In(CH3)3 + OH → In(CH2)(CH3)2 + H2O (abstraction, gas phase) | PBE0-D3(BJ)//ωB97X-D3(BJ) (remark: the same calculation in ωB97M-V missed its lab check on activation energies) | enthalpy of the doublet transition state relative to the separated reactants at 298 K -62.2 kJ/mol
W (wolfram) | r2SCAN (remark: not checked against measurements) | W s contribution to the projected density of states at the Fermi level 3 % | percentage W p character of the projected density of states at the Fermi level 11 % | PDOS_W-d(E_F)/ΣPDOS(E_F) 86 %
reaction Mo(cyclo[CCHCHCHCH])(Cp)* → Mo(Cp)* + cyclo[CCHCHCHCH]* on Si-terminated Mo3Si(110) | r2SCAN+rVV10//rev-vdW-DF2 (remark: the same calculation in rev-vdW-DF2 missed its lab check) | transition-state energy relative to the adsorbed reactant 1.04 eV
gas-phase reaction Ge(OiPr)4 + H2O → Ge(OH)(OiPr)3 + iPrOH | transition-state theory on ωB97M-V//PBE0-D3(BJ) (remark: not checked against measurements; the barrier from the reactants' complex may be much higher) | log10(k′/s⁻¹), with k′ the pseudo-first-order rate constant at 100 Pa co-reactant and 200 °C -4.6 | log10(k′/s⁻¹), with k′ the pseudo-first-order rate constant at 100 Pa co-reactant and 300 °C -3.5 | log10(k′/s⁻¹), with k′ the pseudo-first-order rate constant at 100 Pa co-reactant and 400 °C -2.7